r2SCAN gives a neutral C vacancy (next to 1 Ge and 3 Si) in Ge5Si5C2 (space group P1) (24-atom cell) a largest shift of a host atom of 1.788 Å.
GAM gives Cs4CaF5 (space group I4/m) a calculated band gap of 0.00 eV.
optB88-vdW gives Mo_Hf (13-fold site) in Hf6CoGa2 (space group P-62m) (doped with 8.33% molybdenum) a density of states within about 0.4 eV of the Fermi level of 0.885 states/eV per atom.
r2SCAN+SOC predicts that ZrRh5Al4 (space group P4/mmm) has a density of states within about 0.2 eV of the Fermi level of 0.291 states/eV per atom.
PBEsol gives Mn_i^× in Ca5MnSe6 (space group C2/m) (36-site supercell, all Δμ = 0 relative to the elemental phases) a formation energy of 2.37 eV.
MACE-MPA-0 (machine-learned potential) predicts that MgB2S4 (space group I4/m) has a lowest optical phonon at the zone centre (negative if imaginary) of 82.28 cm⁻¹.
PBEsol gives a (001)-oriented Ag2Cu5 surface (space group I4/mmm) (slab thickness = 11.9 Å) a density of states within about 0.2 eV of the Fermi level of 0.316 states/eV per atom.
revPBE0 gives Ti6Ga2Se (space group Fm-3m) a calculated band gap of 0.26 eV.
r2SCAN gives V_Y^× (next to 12 Co and 4 Y) in MgY3Co8 (space group R3m) (36-site supercell, all Δμ = 0 relative to the elemental phases) a formation energy of 0.86 eV.
LDA predicts that antiperovskite tetramanganese nitride has a calculated band gap of 0.00 eV.
r2SCAN+D4 predicts that a (100)-oriented In2STe2 surface (space group Imm2) (slab thickness = 6.5 Å) has a calculated band gap of 1.63 eV.
r2SCAN gives a (110)-oriented Sc3In2Te6 surface (space group C2/m) (slab thickness = 11.9 Å) a calculated band gap of 0.15 eV.
r2SCAN gives Ti2RuAu (space group P4/mmm) a density of states within about 0.4 eV of the Fermi level of 0.908 states/eV per atom.
HSE06 predicts that Ni substituting for Sn in Cd2SnO4 (space group Pbam) (1 in 4) has a lattice constant a of 5.537 Å, a lattice constant b of 9.887 Å, a lattice constant c of 3.139 Å, a mean distance from the doped site to its 6 nearest neighbours of 1.911 Å and a change in volume per atom of -3.076 %.
r2SCAN predicts that V_Cd^× (site 5 of 7) in Cd7STe6 (space group R3m) (calculated in a cell of 42 atoms) has a mean outward shift of the defect site's first shell of neighbours of -0.206 Å and a largest shift of a host atom of 0.246 Å.
HSEsol gives a (010)-oriented CaMg5Cu2 surface (space group Immm) (slab thickness = 4.1 Å) a work function of 3.14 eV.
GW (G0W0 from r2SCAN) predicts that a (11-20)-oriented RbK5As2 surface (space group P3m1) (slab thickness = 5.8 Å) has a calculated smallest direct gap of 0.678 eV.
WC gives a (10-10) film of MoPd5 (about 8 Å thick ({11-20} on the underlying hexagonal axes), with Ni for the outermost Pd) a density of states within about 0.2 eV of the Fermi level of 1.338 states/eV per atom, a spin polarisation near the Fermi level of -7.05 % and a largest spin moment on one atom of 0.184 μB.
r2SCAN predicts that Zr4Ta2Si4C (space group C2/m) has a bulk modulus of 102 GPa.
r2SCAN-L gives a (100)-oriented Hf2PdSi2 surface (space group C2/m) (slab thickness = 13.4 Å) a density of states within about 0.2 eV of the Fermi level of 0.475 states/eV per atom.
PET-MAD-S 1.6 (machine-learned potential) predicts that TaMo10 (space group C2/m) has a lowest optical phonon at the zone centre (negative if imaginary) of 120.9 cm⁻¹.
r2SCAN predicts that a (11-20)-oriented PbCd2STe2 surface (space group P3m1) (slab thickness = 7.0 Å) has an ionization potential of 5.28 eV.
vdW-DF2 predicts that VMnFeAl (space group F-43m) (remark: doubtful: it includes the strain energy of another functional's geometry) has a formation energy of -0.26 eV per atom.
PBEsol predicts that Eu_Sr in Sr2RhPt3Si4 (space group P-4m2) (site fraction 1/8) has a density of states within about 0.4 eV of the Fermi level of 0.624 states/eV per atom, a spin polarisation near the Fermi level of 25.39 %, a net spin moment of the cell of 6.914 μB and a largest spin moment on one atom of 6.655 μB.